Simulation summary

Within r2SCAN, B19 WIr ((010) biaxial strain, ε∥ = -2.25%, ε⊥ = 0) is found to have an average nearest-neighbour interatomic distance of 2.675 Å, a shortest center-to-vertex distance in the Ir coordination polyhedron of 2.675 Å and a longest Ir bond length in the first coordination shell of 2.766 Å. Within HSE06, chalcopyrite CdSiAs2 [I-42d] (+3% shear strain between [110] and [001]) is found to have an average nearest-neighbour interatomic distance of 2.430 Å, a shortest center-to-vertex distance in the Cd coordination polyhedron of 2.646 Å and a longest Cd bond length in the first coordination shell of 2.657 Å. Mo2Ru3Ni [No. 156] (+0.75% shear, axes [11-20] and [1-100]) was studied in r2SCAN, where its average nearest-neighbour interatomic distance equals 2.630 Å, its shortest center-to-vertex distance in the Ru coordination polyhedron equals 2.569 Å and its longest Ru bond length in the first coordination shell equals 2.740 Å. Within HSE06, W2SO5 [No. 99] ((110) biaxial strain, ε∥ = +1.5%, ε⊥ = 0) is found to have an average nearest-neighbour interatomic distance of 1.865 Å and a longest W bond length in the first coordination shell of 2.102 Å. Within HSE06, CuInTe2 [No. 122] ((110) biaxial strain, ε∥ = -1.5%, ε⊥ = 0) is found to have an average nearest-neighbour interatomic distance of 2.630 Å, a shortest center-to-vertex distance in the Cu coordination polyhedron of 2.578 Å and a longest Cu bond length in the first coordination shell of 2.584 Å. Within r2SCAN, CaCu4P2 [R-3m] (+1% biaxial strain in the (0001) plane, other dimensions held) is found to have an average nearest-neighbour interatomic distance of 2.435 Å, a shortest center-to-vertex distance in the P coordination polyhedron of 2.336 Å and a longest P bond length in the first coordination shell of 2.350 Å. Within r2SCAN, YScAu2Ge2 [No. 156] ((0001) biaxial strain, ε∥ = +1.6%, ε⊥ = 0) is found to have an average nearest-neighbour interatomic distance of 2.744 Å, a shortest center-to-vertex distance in the Sc coordination polyhedron of 2.889 Å and a longest Sc bond length in the first coordination shell of 3.586 Å. AgSb3O6 [P2/m] (on the lattice of AgBi3O6) was studied in PBEsol, where its average nearest-neighbour interatomic distance equals 2.113 Å and its avg. 1NN shell distance (Sb site) equals 2.402 Å. CdI2-type HfSe2 ((0001) biaxial strain, ε∥ = -3.6%, ε⊥ = 0) was studied in r2SCAN+D3(BJ), where its average nearest-neighbour interatomic distance equals 2.636 Å, its shortest center-to-vertex distance in the Se coordination polyhedron equals 2.636 Å and its longest Se bond length in the first coordination shell equals 2.636 Å. Within r2SCAN, BaAl2O4 [No. 40] ((001) biaxial strain, ε∥ = +2%, ε⊥ = 0) is found to have an average nearest-neighbour interatomic distance of 1.916 Å, a shortest center-to-vertex distance in the O coordination polyhedron of 1.762 Å and a longest O bond length in the first coordination shell of 1.765 Å. LaNiO4 [No. 2] (+2% strain along the [001] axis, no transverse cell relaxation) was studied in PBEsol, where its average nearest-neighbour interatomic distance equals 1.780 Å, its shortest center-to-vertex distance in the La coordination polyhedron equals 2.423 Å and its longest La bond length in the first coordination shell equals 2.588 Å. Within r2SCAN, ScAlCO [No. 186] (+1.6% strain along the [1-100] axis, no transverse cell relaxation) is found to have an average nearest-neighbour interatomic distance of 1.956 Å, a shortest center-to-vertex distance in the C coordination polyhedron of 2.045 Å and a longest C bond length in the first coordination shell of 2.061 Å. Te2P2S [No. 166] (using the Te2As2S cell parameters) was studied in HSE06+D3, where its average nearest-neighbour interatomic distance equals 2.670 Å and its mean distance between the phosphorus site and the 6 closest atoms equals 2.674 Å. Within r2SCAN+D3(BJ), MgVI4 [No. 166] (+3.6% strain along the [11-20] axis, no transverse cell relaxation) is found to have an average nearest-neighbour interatomic distance of 2.878 Å, a shortest center-to-vertex distance in the Mg coordination polyhedron of 2.898 Å and a longest Mg bond length in the first coordination shell of 2.950 Å. Within r2SCAN, Al4NAs3 [No. 38] ((010) biaxial strain, ε∥ = +3%, ε⊥ = 0) is found to have an average nearest-neighbour interatomic distance of 2.220 Å, a shortest center-to-vertex distance in the As coordination polyhedron of 2.378 Å and a longest As bond length in the first coordination shell of 2.527 Å. ScInAlN3 [No. 156] (-2.25% strain along the [1-100] axis, no transverse cell relaxation) was studied in r2SCAN, where its average nearest-neighbour interatomic distance equals 2.141 Å, its shortest center-to-vertex distance in the Al coordination polyhedron equals 2.065 Å and its longest Al bond length in the first coordination shell equals 2.129 Å.